V2CrCoIr2Al2 [P-4m2] was studied in r²SCAN, where its unscreened intraband plasma energy equals 2.29 eV, its lowest bare plasma energy over all polarisations equals 2.12 eV, its lowest plasmon frequency equals 20.22 eV, its solar absorptance at zero transmittance equals 48 %, its T_vis of a 10 nm film equals 16 % and its width of the hyperbolic frequency range equals 0.00 eV.
Within r²SCAN, the Ca-Ag-Ga compound CaAgGa [No. 187] is found to have an unscreened intraband plasma energy of 5.76 eV, a lowest bare plasma energy over all polarisations of 5.49 eV, a lowest plasmon frequency of 1.93 eV, a width of the transparency window above the plasmon of 0.00 eV, a Q_LSP (−ε′/ε″) at 633 nm of 0.98 and a solar absorptance at zero transmittance of 31 %.
Within r²SCAN, Ni3RhGe2 (nickel rhodium germanide) [No. 26] is found to have an unscreened intraband plasma energy of 2.78 eV, a lowest bare plasma energy over all polarisations of 2.07 eV, a lowest plasmon frequency of 19.36 eV, a solar absorptance at zero transmittance of 44 %, a T_vis of a 10 nm film of 23 % and a width of the hyperbolic frequency range of 0.00 eV.
the La-Pt-Au compound La3Pt2Au4 [No. 12] was studied in r²SCAN, where its unscreened intraband plasma energy equals 3.63 eV, its lowest bare plasma energy over all polarisations equals 3.09 eV, its lowest plasmon frequency equals 11.44 eV, its solar absorptance at zero transmittance equals 46 %, its T_vis of a 10 nm film equals 40 % and its width of the hyperbolic frequency range equals 0.00 eV.
the Y-Cu-Au compound Y2Cu3Au [No. 44] was studied in r²SCAN, where its unscreened intraband plasma energy equals 4.07 eV, its lowest bare plasma energy over all polarisations equals 3.48 eV, its lowest plasmon frequency equals 11.99 eV, its Q_LSP (−ε′/ε″) at 633 nm equals 0.85, its solar absorptance at zero transmittance equals 34 % and its T_vis of a 10 nm film equals 39 %.
Within r²SCAN, the Sr-Pt-Cu-Ga compound Sr2PtCu3Ga4 [No. 115] is found to have an unscreened intraband plasma energy of 5.32 eV, a lowest bare plasma energy over all polarisations of 3.68 eV, a lowest plasmon frequency of 12.80 eV, a Q_LSP (−ε′/ε″) at 633 nm of 1.2, a solar absorptance at zero transmittance of 28 % and a T_vis of a 10 nm film of 35 %.
Within r²SCAN, the In-Ga compound In8Ga [No. 139] is found to have an unscreened intraband plasma energy of 9.57 eV, a lowest bare plasma energy over all polarisations of 9.41 eV, a lowest plasmon frequency of 11.28 eV, a Q_LSP (−ε′/ε″) at 633 nm of 2.6, a solar absorptance at zero transmittance of 10 % and a T_vis of a 10 nm film of 13 %.
the Ca-Y-Pd compound CaY2Pd9 [No. 123] was studied in r²SCAN, where its unscreened intraband plasma energy equals 4.19 eV, its lowest plasmon frequency equals 9.30 eV, its solar absorptance at zero transmittance equals 50 %, its T_vis of a 10 nm film equals 23 %, its width of the hyperbolic frequency range equals 0.00 eV and its avg. Im ε_inter for λ from 800 to 2500 nm equals 11.
the Zr-Ni-Al compound ZrNi4Al3 [No. 166] was studied in r²SCAN, where its unscreened intraband plasma energy equals 4.66 eV, its lowest bare plasma energy over all polarisations equals 4.31 eV, its lowest plasmon frequency equals 17.17 eV, its Q_LSP (−ε′/ε″) at 633 nm equals 0.18, its solar absorptance at zero transmittance equals 38 % and its T_vis of a 10 nm film equals 32 %.
Ti2RhZn [P4/mmm] was studied in r²SCAN, where its unscreened intraband plasma energy equals 4.21 eV, its lowest bare plasma energy over all polarisations equals 3.29 eV, its lowest plasmon frequency equals 13.81 eV, its Q_LSP (−ε′/ε″) at 633 nm equals 0.14, its solar absorptance at zero transmittance equals 43 % and its T_vis of a 10 nm film equals 28 %.
Within r²SCAN, the Ca-Pt-In compound CaPtIn4 [No. 63] is found to have an unscreened intraband plasma energy of 5.14 eV, a lowest bare plasma energy over all polarisations of 4.23 eV, a lowest plasmon frequency of 11.55 eV, a Q_LSP (−ε′/ε″) at 633 nm of 0.39, a solar absorptance at zero transmittance of 32 % and a T_vis of a 10 nm film of 20 %.
Within r²SCAN, dizirconium silicide [No. 140] is found to have an unscreened intraband plasma energy of 3.56 eV, a lowest bare plasma energy over all polarisations of 2.78 eV, a lowest plasmon frequency of 17.60 eV, a solar absorptance at zero transmittance of 44 %, a T_vis of a 10 nm film of 25 % and a width of the hyperbolic frequency range of 0.00 eV.
Within r²SCAN, ScFeCo4 [F-43m] is found to have an unscreened intraband plasma energy of 4.16 eV, a lowest plasmon frequency of 9.70 eV, a Q_LSP (−ε′/ε″) at 633 nm of 0.39, a solar absorptance at zero transmittance of 35 %, a T_vis of a 10 nm film of 20 % and an avg. Im ε_inter for λ from 800 to 2500 nm of 51.
When Ni2Si (Pnma) is measured, the plasma energy is 2.4 eV (optical). dinickel silicide [No. 59] was studied in r²SCAN, where its unscreened intraband plasma energy equals 4.30 eV, its lowest bare plasma energy over all polarisations equals 2.95 eV, its lowest plasmon frequency equals 20.47 eV, its Q_LSP (−ε′/ε″) at 633 nm equals 0.10, its solar absorptance at zero transmittance equals 44 % and its T_vis of a 10 nm film equals 26 %.
Within r2SCAN+rVV10, Pd2GaTe3 (palladium gallium telluride) [No. 164] is found to have an unscreened intraband plasma energy of 3.07 eV, a lowest bare plasma energy over all polarisations of 2.82 eV, a lowest plasmon frequency of 16.99 eV, a Q_LSP (−ε′/ε″) at 633 nm of 0.53, a solar absorptance at zero transmittance of 33 % and a T_vis of a 10 nm film of 20 %.
Within r²SCAN, Mg6Sn5Bi [Immm] is found to have an unscreened intraband plasma energy of 8.60 eV, a lowest bare plasma energy over all polarisations of 6.86 eV, a lowest plasmon frequency of 12.81 eV, a Q_LSP (−ε′/ε″) at 633 nm of 0.68, a solar absorptance at zero transmittance of 20 % and a T_vis of a 10 nm film of 21 %.
the Ba-Ag-Ga compound Ba3Ag2Ga4 [No. 12] was studied in r²SCAN, where its unscreened intraband plasma energy equals 3.01 eV, its lowest bare plasma energy over all polarisations equals 1.39 eV, its lowest plasmon frequency equals 9.51 eV, its Q_LSP (−ε′/ε″) at 633 nm equals 0.56, its solar absorptance at zero transmittance equals 44 % and its T_vis of a 10 nm film equals 49 %.
the Zr-Ni-Al compound Zr2NiAl3 [No. 166] was studied in r²SCAN, where its unscreened intraband plasma energy equals 2.02 eV, its lowest bare plasma energy over all polarisations equals 1.75 eV, its lowest plasmon frequency equals 17.00 eV, its Q_LSP (−ε′/ε″) at 633 nm equals 0.01, its solar absorptance at zero transmittance equals 44 % and its T_vis of a 10 nm film equals 28 %.
the Sr-Pt-Bi compound SrPtBi3 [No. 31] was studied in r2SCAN+rVV10, where its unscreened intraband plasma energy equals 3.55 eV, its lowest bare plasma energy over all polarisations equals 3.29 eV, its lowest plasmon frequency equals 11.51 eV, its solar absorptance at zero transmittance equals 44 %, its T_vis of a 10 nm film equals 26 % and its width of the hyperbolic frequency range equals 0.00 eV.
Within r²SCAN, the Ba-Cu-Ga-Al compound Ba2CuGa3Al4 [No. 115] is found to have an unscreened intraband plasma energy of 3.68 eV, a lowest bare plasma energy over all polarisations of 2.45 eV, a lowest plasmon frequency of 12.05 eV, a solar absorptance at zero transmittance of 42 %, a T_vis of a 10 nm film of 18 % and a width of the hyperbolic frequency range of 0.00 eV.
the Ti-Nb-Ir compound Ti3Nb3Ir2 [No. 155] was studied in r²SCAN, where its unscreened intraband plasma energy equals 3.54 eV, its lowest bare plasma energy over all polarisations equals 3.46 eV, its lowest plasmon frequency equals 13.51 eV, its Q_LSP (−ε′/ε″) at 633 nm equals 0.17, its solar absorptance at zero transmittance equals 35 % and its T_vis of a 10 nm film equals 13 %.
La4Y3ScS8 [R-3m] was studied in r²SCAN, where its unscreened intraband plasma energy equals 5.17 eV, its lowest bare plasma energy over all polarisations equals 5.11 eV, its lowest plasmon frequency equals 12.18 eV, its Q_LSP (−ε′/ε″) at 633 nm equals 1.9, its solar absorptance at zero transmittance equals 32 % and its T_vis of a 10 nm film equals 75 %.
La2Pt6GaB (lanthanum platinum gallium boride) [No. 107] was studied in r²SCAN, where its unscreened intraband plasma energy equals 3.57 eV, its lowest plasmon frequency equals 13.16 eV, its Q_LSP (−ε′/ε″) at 633 nm equals 0.23, its solar absorptance at zero transmittance equals 41 %, its T_vis of a 10 nm film equals 21 % and its width of the hyperbolic frequency range equals 0.00 eV.
Within r²SCAN, Ca3Ni3Ge (calcium nickel germanide) [No. 63] is found to have an unscreened intraband plasma energy of 3.04 eV, a lowest bare plasma energy over all polarisations of 1.81 eV, a lowest plasmon frequency of 12.25 eV, a Q_LSP (−ε′/ε″) at 633 nm of 0.33, a solar absorptance at zero transmittance of 41 % and a T_vis of a 10 nm film of 35 %.